DFT results

GGA-PBEsol gives O-doped Σ3 (111)[1-10] symmetric tilt grain boundary of fcc Ir (one segregated atom for every 0.77 nm² of boundary) (remark: the same calculation in r2SCAN missed its lab check) an E_seg,min (from a bulk Ir substitutional site, negative if bound) of -0.16 eV.
RPBE gives Ta at the Ir(111)/TiN(111) coincidence interface with Ti-terminated TiN (area per solute 1.02 nm², supercell with 16:13 surface cells, rotation angle 13.9°, in-plane strains in TiN of 0.8% and 0.8%) (remark: not checked against measurements; an idealized interface, with no sites tried inside the TiN) an E_seg,min (from a bulk Ir substitutional site, negative if bound) of 0.15 eV.